Cu6GaGe (space group #187) by r²SCAN => resistivity from phonons at 300 K (in the basal plane) 7.489 μΩ cm, resistivity from phonons at 300 K (along c) 5.818 μΩ cm, electron-phonon coupling constant λ 0.315, electrons' mean free path at 300 K 13.18 nm
PtAl3 (space group #164) by PBEsol => resistivity from phonons at 300 K (in the basal plane) 9.718 μΩ cm, resistivity from phonons at 300 K (along c) 13.47 μΩ cm, electron-phonon coupling constant λ 0.483, electrons' mean free path at 300 K 10.29 nm
BaZn2Ge2 (space group #139) by PBEsol => resistivity from phonons at 300 K (in the basal plane) 34.76 μΩ cm, resistivity from phonons at 300 K (along c) 54.09 μΩ cm, electron-phonon coupling constant λ 0.394, electrons' mean free path at 300 K 8.499 nm
TaMoPt6 (space group P-6m2) by r²SCAN => resistivity from phonons at 300 K (in the basal plane) 21.43 μΩ cm, resistivity from phonons at 300 K (along c) 67.55 μΩ cm, electron-phonon coupling constant λ 0.345, electrons' mean free path at 300 K 7.410 nm
Sr2CaCu (space group P4mm) by r²SCAN => resistivity from phonons at 300 K (in the basal plane) 24.43 μΩ cm, resistivity from phonons at 300 K (along c) 17.64 μΩ cm, electron-phonon coupling constant λ 0.238, electrons' mean free path at 300 K 11.53 nm
Hf2S (space group #194) by PBEsol => resistivity from phonons at 300 K (in the basal plane) 43.97 μΩ cm, resistivity from phonons at 300 K (along c) 38.29 μΩ cm, electron-phonon coupling constant λ 0.311, electrons' mean free path at 300 K 5.560 nm
Mg3ZrAg4 (space group P4/mmm) by r²SCAN => resistivity from phonons at 300 K (in the basal plane) 28.31 μΩ cm, resistivity from phonons at 300 K (along c) 20.73 μΩ cm, electron-phonon coupling constant λ 0.425, electrons' mean free path at 300 K 6.225 nm
Nb2C (space group P-31m), on the lattice of W2C by PBEsol => resistivity from phonons at 300 K (in the basal plane) 30.05 μΩ cm, resistivity from phonons at 300 K (along c) 23.57 μΩ cm, electron-phonon coupling constant λ 0.280, electrons' mean free path at 300 K 7.416 nm [experimental value: unstrained Nb2C (hcp, P63/mmc): resistivity 65 μΩ cm (298 K)]